DFT results

WOCl4* + Si* → WOCl3* + SiCl* step on the (110) surface of W by harmonic transition-state theory on rev-vdW-DF2 (remark: this method missed its lab check on barriers; the barrier may be far too high, as the path may not begin at the reactant's lowest pose) → log10 k_fwd (s⁻¹ per site, unit coverages) at 200 °C 4.8, log10 k_fwd (s⁻¹ per site, unit coverages) at 300 °C 6.2, log10 k_fwd (s⁻¹ per site, unit coverages) at 400 °C 7.2, log10 of the reverse rate constant in s⁻¹ at 300 °C, per site at unit coverages 1.2
the reaction Al(CH3)2ClI* → Al(CH3)ClI* + CH3* on Al-terminated Al3Ti(110) by harmonic transition-state theory on rev-vdW-DF2 (remark: this method missed its lab check on barriers; further bonds break past the saddle) → log10(kf/s⁻¹) at 200 °C 1.8, log10(kf/s⁻¹) at 300 °C 3.8, log10(kf/s⁻¹) at 400 °C 5.3, log10 of the reverse rate constant in s⁻¹ at 300 °C, per site at unit coverages 0.3
the reaction MoO(NH)Cl2* → MoO(HCl)NCl* on Mo/N-terminated β-Mo2N(001) by harmonic transition-state theory on RPBE//rev-vdW-DF2 → log10(kf/s⁻¹) at 200 °C -7.3, log10(kf/s⁻¹) at 300 °C -3.5, log10(kf/s⁻¹) at 400 °C -0.9
elementary step CH2N* + * → CH2* + N* on Mo5Si3(110) with Si termination by harmonic transition-state theory on optB88-vdW//rev-vdW-DF2 (remark: the same calculation in rev-vdW-DF2 missed its lab check on barriers) → log10(kf/s⁻¹) at 200 °C -1.7, log10(kf/s⁻¹) at 300 °C 0.9, log10(kf/s⁻¹) at 400 °C 2.8, log10 of the reverse rate constant in s⁻¹ at 300 °C, per site at unit coverages -1.1